the study of a defect in HSE06 (with r2SCAN+rVV10's lattice and size correction) gives H_{i} in Bi4S5Se (C2/m, no. 12) a HSE06 formation energy of H_i⁺ at the VBM (H2 gas reference) of -0.49 eV.

the study of a defect in HSE06 (with r2SCAN+rVV10's lattice and size correction) gives H_{i} in CdHg2MgS4 (I-42m, no. 121) a HSE06 formation energy of H_i⁺ at the VBM (H2 gas reference) of -0.13 eV.

the study of a defect in HSE06 (with r2SCAN+rVV10's lattice and size correction) predicts that interstitial H in Cd4Te2SeS (I-42m) has a HSE06 formation energy of H_i⁺ at the VBM (H2 gas reference) of 0.34 eV.

the study of a defect in HSE06 (with r2SCAN+rVV10's lattice and size correction) predicts that H_{i} in PtSbSi (Pbca, no. 61) has a HSE06 formation energy of H_i⁺ at the VBM (H2 gas reference) of 1.49 eV.

the study of a defect in HSE06 (with r2SCAN's lattice and size correction) gives H_{i} in Cu2HgSSe3Sn (Cm, no. 8) a HSE06 formation energy of H_i⁺ at the VBM (H2 gas reference) of 0.81 eV.

the study of a defect in HSE06 (with r2SCAN's lattice and size correction) gives H_{i} in Ba6Ge2O (P21/c, no. 14) a HSE06 formation energy of H_i⁺ at the VBM (H2 gas reference) of -0.42 eV.